DFT results

| formula | symmetry | system | theory | remark | result |
|---|---|---|---|---|---|
| Zn/W co-substituted anatase TiO₂ with 1 Zn and 1 W on the Ti sublattice per 8 f.u. | - | most stable ordering identified (P4̄2m), optimized at zero stress | r2SCAN+rVV10 | not checked against measurements | smallest lattice constant 3.780 Å; intermediate lattice parameter 3.780 Å; maximum cell edge length, max(a, b, c) 9.697 Å; V_f.u. 34.64 Å^3; Δr_max from ideal atomic positions 0.10 Å |
| individual O atom on the (111) surface of Ni | - | - | r2SCAN+rVV10 | this method missed its lab check on barriers | E_d (hopping, easiest direction) 0.615 eV |
| hydroxylated m-HfO₂(1̄11) with terminal and bridging OH coverages of 2.3 and 2.3 nm⁻² | - | N atom (bonded to C and N, and to Hf of the surface) of intact adsorbed 1,2,4-triazole, surface concentration Γ = 0.76 nm⁻² | HSE06 ΔSCF on r2SCAN+rVV10 geometries | its lab check passed, but had no case like this | nitrogen 1s ionisation energy referred to the adsorbate-free surface's vacuum level after calibration against a single measured line 405.52 eV |
| (101)-oriented α-cristobalite SiO₂ with a single-silanol surface concentration of 4.9 × 10¹⁴ cm⁻² | - | N atom (in C6H15HfN2; bonded to 2 C and Hf) of the adsorbed product of the step O-Hf(NEtMe)3* → O-Hf(NEtMe)(NMeCHMe)* + HNEtMe (earlier: Hf(NEtMe)4 binds at O-H and loses NEtMe as HNEtMe), surface concentration Γ = 0.61 nm⁻² | HSE06 ΔSCF on r2SCAN+rVV10 geometries | not checked against measurements; the product may have lower forms | N 1s binding energy shift vs. N bound to 2 C and Hf in gaseous TEMAH -0.27 eV |
| amorphous In-Ga-Zn-O (In:Ga:Zn = 1:3:2) | - | H atom (neighbours Zn at 1.79 Å (which has 4 O), Ga at 1.95 Å (5 O); nearest O at 2.37 and 2.49 Å) at interstitial H (charge 0; as H on metal; nearest metals Zn at 1.8 Å, Ga at 1.9 Å, Ga at 2.8 Å, Ga at 2.8 Å and Zn at 3.1 Å) | HSE06 on r2SCAN geometries | a learned potential made the glass; this form is never the stable one in HSE06 | s-projected atomic spin population (PAW sphere) 0.223 electrons |
| monoclinic P21/c ZrO₂ with 12.5% cation-site La doping and 3.12% of O sites vacant for charge compensation | - | in-plane lattice fixed to the polar phase's (001) plane at +2% biaxial strain, most stable orientation of this phase, one Zr₂₈La₄O₆₂ special quasirandom structure | r2SCAN+rVV10 | - | average Bader charge of La 2.15 e; average Bader charge of Zr 2.67 e; average Bader charge of O -1.34 e |
| amorphous Al2O3 on amorphous InGaZnO4 | - | Ga atom (bonded to 4 O at 1.88 to 2.13 Å and 1 N at 1.95 Å; bonded to the added N; 1.1 Å into the amorphous InGaZnO4 from the interface) at an O vacancy with added N (charge 0; spin moment 1 μB; 0.6 Å into the amorphous InGaZnO4 from the interface) in a stack | HSE06 | one small model of the interface | net charge on Ga from ground-state IAO population analysis 1.03 e |
| initially bare anatase TiO2(101), after replacing 0.9 O per nm² by S | - | surface unit cell of 1.16 nm² | rev-vdW-DF2//r2SCAN+rVV10 | - | shift of the vacuum level from the unmodified surface, relative to the potential deep in the slab 0.14 eV |
| amorphous In₂O₃ | - | O atom (bonded to 3 In; to 4 In without the defect; 3.21 Å from the defect) at an O vacancy (charge +2; the missing O was bonded to 4 In; nearest metals In at 2.2 Å, In at 2.5 Å, In at 2.9 Å, In at 3.0 Å and In at 3.6 Å) | r2SCAN | such values missed their lab check; a learned potential made the glass | ¹⁷O quadrupolar coupling constant C_Q 3.51 MHz; electric-field-gradient (EFG) asymmetry η 0.32 |
| CuAu-ordered GaAlAs2 | P-4m2 | Au on Ga's site, an ordered alloy, with the pure elements as reservoirs | rev-vdW-DF2 with HSE06 band edges | not checked against measurements | formation energy with the Fermi level at midgap 2.06 eV; lowest-formation-energy charge state at midgap -1 e |
| H-capped silicon (100)-(2×1) surface, one H on each atom of the dimers | - | reaction Mo(CO)6 → Mo(CO)5* + CO, 1.18 nm² supercell, gas pressure 10 Pa | transition-state theory on optB88-vdW//r2SCAN+rVV10 | r2SCAN+rVV10 missed its lab check on sticking probabilities | Arrhenius E_a of the reaction from the adsorbed state at 250 °C 1.36 eV; base-10 logarithm of the unimolecular rate constant from the adsorbed state in s⁻¹ at 250 °C 0.5; log10 of the rate constant of the reverse reaction in s⁻¹ at 250 °C 5.2; log10 of the reactive sticking coefficient at 250 °C -12.0 |
| gaseous MgCl(OiPr)⁺ | - | doublet, cation of: chloro(isopropoxo)magnesium | ωB97X-D3(BJ) | - | ZPE correction 2.634 eV |
| Si–O hydrolysis of SiGe oxide by liquid water (cluster model: Si(OH)₃-OGe(OH)₃) | - | 3 additional explicit water molecules, pure water, associative mechanism | ωB97M-V/SMD//B3LYP-D4 | this method missed its lab check; in ωB97M-V/SMD it lies below a neighboring minimum, so is no barrier from that side | Gibbs free energy of the first transition state (Si-O bond formation) relative to the separated reactants at 25 °C 48.5 kJ mol⁻¹; relative Gibbs energy of the third transition state (hydrogen transfer, 25 °C, separated reactants = 0) 65.7 kJ mol⁻¹; TS4 Gibbs energy ΔG referenced to the separate reactants at 25 °C (Si–O bond rupture) 57.7 kJ mol⁻¹ |
| SiO2 on the polar faces of Al0.25Ga0.75N | - | N atom (bonded to 1 Si at 1.82 Å and 3 Ga at 1.94 to 1.95 Å; 0.7 Å into the Al0.25Ga0.75N from the interface at the N face (000-1) of Al0.25Ga0.75N) in a stack | r2SCAN ΔSCF on HSE06 geometries | atoms' shifts narrowly missed their lab check; one small model of the interface | N 1s chemical shift from the average binding energy in the bulk-like region of the Al₀.₂₅Ga₀.₇₅N 0.37 eV |
| isolated Mo adatom on Ru(0001) with 25% Ta in the top layer | - | - | transition-state theory on RPBE with r2SCAN+rVV10's prefactor | not checked against measurements; the added element's arrangement is assumed | hopping rate per path in the easiest direction at 25 °C 4.3e-11 s⁻¹; hopping rate per path in the easiest direction at 100 °C 1.7e-06 s⁻¹; hopping rate per path in the easiest direction at 250 °C 0.31 s⁻¹; hopping rate per path in the easiest direction at 400 °C 250 s⁻¹ |
| AlN:B (20.8 cat%), layered hexagonal structure with the layers fixed flat | - | 0 GPa, Al₃₈B₁₀N₄₈ quasirandom supercell, single configuration | r2SCAN | not checked against measurements | lattice constant a 3.099 Å; c-axis lattice constant 4.517 Å |
| wurtzite gallium mononitride | P6₃mc | interstitial Sn (Snᵢ), at the energy minimum of the migration path | r2SCAN | a rival form or path lies close; not checked against measurements | lowest eigenvalue of the elastic dipole tensor in charge state +2, with the Fermi level at the VBM (positive for lattice expansion) 30.3 eV; middle of the three eigenvalues of the elastic dipole P, charge state q = +2, Fermi level pinned at the VBM, P > 0 for expansion 32.1 eV; largest principal elastic dipole component, q = +2, Fermi level referenced to and set at the VBM (positive sign for lattice dilation) 37.5 eV |
| initially bare CoSi2(111), ending in a Si-Co-Si trilayer, after adsorbing 24.6 H per nm² | - | surface unit cell of 1.10 nm² | r2SCAN+rVV10 | a rebuilt layer, which a real surface needn't reach; from a provisional projection | mean H-Si ICOHP (added H bonded to 1 Co and 1 Si) -3.64 eV; mean H-Si bond order ICOBI (added H bonded to 1 Co and 1 Si) 0.43; mean H-Co ICOHP (added H bonded to 1 Co and 1 Si) -1.83 eV; mean H-Co bond order ICOBI (added H bonded to 1 Co and 1 Si) 0.26 |
| amorphous In-Zn oxide (In:Zn = 1:5) | - | In atom (neighbours O at 2.11, 2.16, 2.17, 2.34, 2.35 and 2.43 Å; nearest metal Zn at 2.99 Å; 4.33 Å from the defect) at an O vacancy (charge +1; the missing O was bonded to 3 In; nearest metals In at 1.9 Å, In at 2.2 Å, In at 2.9 Å, Zn at 3.1 Å and Zn at 3.2 Å) | r2SCAN | not checked against measurements; a learned potential made the glass; it may ionize in a larger cell; this method's Ga and In couplings were 30 to 70% too small in two measured radicals; the isotropic part lacks core polarization; this form is never the stable one in HSE06 | isotropic hyperfine constant A_iso of ¹¹⁵In 102 MHz; ¹¹⁵In hyperfine coupling tensor principal component (smallest in magnitude) 100 MHz; principal ¹¹⁵In hyperfine coupling constant of intermediate magnitude 101 MHz; largest-magnitude eigenvalue of the In-115 hyperfine matrix 106 MHz |
| amorphous InGaZnO₄ cooled from the melt at 3 K/ps | - | O atom (bonded to 1 In, 1 Ga and 1 Zn; 2.56 Å from the defect) at an O vacancy holding one H (charge -1; as H on metal; the missing O was bonded to 2 In, 1 Ga and 1 Zn; nearest metals Zn at 1.7 Å, Ga at 1.7 Å, In at 2.0 Å, In at 2.3 Å and Zn at 3.2 Å) | LAK on r2SCAN geometries | such values missed their lab check; a learned potential made the glass; it may ionize in a larger cell; metals trap two of the electrons, and in HSE06 such forms are almost never as stable as charge +1 | ¹⁷O quadrupolar coupling constant C_Q 4.58 MHz |
| HfZrO4 | Pc | Ga on Hf's site next to N on O's site, polar orthorhombic phase, Hf and Zr in alternate (001) planes, charge +2, at a 4-fold site of O, C1 symmetry, local vibrational mode: the only one | HSE06 at r2SCAN's lattice | its lab check passed, but had no case like this | vibrational frequency in the harmonic approximation 1011 cm⁻¹ |
| CH₂CHCH₂/CoSi(100) adsorption system (Co/Si-terminated, precovered with 15.4 Si atoms nm⁻²) | - | 1.17 nm² surface supercell | rev-vdW-DF2 | this method missed its lab check on clean surfaces; the surface itself rearranges; the layer rearranges into a higher form than its reference, and a lower one may exist | ΔE_f [CH₄(g)/H₂(g) reference] 1.47 eV; shift in adsorption energy vs. the clean surface (positive if weaker) -0.36 eV |
| Al,Ti-codoped polar orthorhombic (Pca2_1) Hf₀.₅Zr₀.₅O₂ with Al on 12.5% and Ti on 6.25% of the cation sites and compensating vacancies on 3.12% of the O sites | - | cell and ions relaxed to zero stress, single Hf₁₃Zr₁₃Al₄Ti₂O₆₂ SQS cell, single-domain state, 1 along the long axis, 3 along P measured from the fluorite phase | r2SCAN+rVV10 | a more distorted form of the stress-free polar phase is lower | clamped-ion e33 0.45 C/m²; relaxed-ion minus clamped-ion piezoelectric constant e33 -2.50 C/m²; frozen-ion elastic constant C33 427 GPa |
| hydroxylated α-Al₂O₃(0001) (15.3 bridging OH/nm²) | - | band of the Al-O stretch of OH bonded to two Al and Hf (mixed with the skeletal bend at Al bonded to six O; the higher in wavenumber of 2 such; one mode per cell) at the reacting site after the step O-H* + O-HfCl3* → (O)2HfCl2* + HCl (earlier: HfCl4 binds at O-H and loses Cl as HCl), 1.4 nm² supercell | rev-vdW-DF2 | such values missed their lab check in r2SCAN+rVV10; the product may have lower forms; less sure, as it couples to atoms that were held | vibrational frequency in the harmonic approximation 678 cm⁻¹ |
| an isolated pair of neutral B and La atoms | - | lowest electronic state found, classical scattering by the repulsive part of the potential, B striking La at rest, by laboratory energy | scalar-relativistic r2SCAN | not checked against measurements | nuclear stopping cross-section S_n(E) at E = 108 eV 40.8 eV Å²; nuclear stopping cross-section S_n(E) at E = 323 eV 68.2 eV Å²; nuclear stopping cross-section S_n(E) at E = 1078 eV 105 eV Å²; nuclear stopping cross-section S_n(E) at E = 3233 eV 134 eV Å² |
| two H trapped at one O vacancy in amorphous In–Ga–Zn–O with an In:Ga:Zn cation ratio of 4:1:1 | - | sample size 7 (sites that can act as electron traps), Fermi level at E_C | DD-PBE0 | a learned potential made the glass; not checked against measurements | percentage of sites with q = +2 as the lowest-energy charge state 100 % |
| isolated system of one neutral hydrogen atom and one neutral boron atom | - | lowest-energy state found, zero impact parameter, as a function of c.m. collision energy | scalar-relativistic PBE0 | not checked against measurements | minimum approach distance at an energy of 1 eV 0.791 Å; minimum approach distance at an energy of 3 eV 0.735 Å; minimum approach distance at an energy of 10 eV 0.615 Å; minimum approach distance at an energy of 30 eV 0.457 Å; minimum approach distance at an energy of 100 eV 0.2672 Å; minimum approach distance at an energy of 300 eV 0.1336 Å |
| gas-phase reaction Ge(CF3)Cl3 → Ge(CF3)Cl2 + Cl | - | - | r2SCAN-D4//PBE0-D3(BJ) | - | ΔH_diss(298 K) of the bond 371.3 kJ mol⁻¹ |
| dissociative attachment process e + TaClBr₃ → Cl⁻ + TaBr₃ in the gas phase | - | - | ωB97M-V//ωB97X-D3(BJ) | not checked against measurements; a ground state's spin is unsure | thermochemical reaction threshold ΔE(0 K) 0.88 eV |
| gas-phase dissociative electron attachment e⁻ + TaMe → Ta⁻ + CH3 | - | - | CCSD(T)//ωB97X-D3(BJ) | not checked against measurements; an atom's spin-orbit lowering may be too small | thermochemical reaction threshold ΔE(0 K) 2.47 eV |
| acid hydrolysis of the Si–N bond of Si(OH)₂-NH in the Si(OH)₂NH(SiH₂NH)₂ ring (silicon nitride cluster model) with H₃O⁺ in aqueous solution | - | 3 additional explicit water molecules, 1 M etchant, associative mechanism, second alternative to the lowest pathway found | ωB97M-V/SMD//B3LYP-D4 | this method missed its lab check; ωB97M-V's Si-N barriers are far below those from measured etch rates | Gibbs energy of activation at 25 °C taken as the largest increase from the reactants or any preceding minimum 47.1 kJ mol⁻¹ |
| Si2H6 adsorbed on Ni/Si-terminated NiSi(111) precovered with 2.6 Si per nm² | - | 1.16 nm² cell | RPBE//rev-vdW-DF2 | the same calculation in rev-vdW-DF2 missed its lab check on clean surfaces | adsorption energy E_ads (negative = bound) 0.23 eV |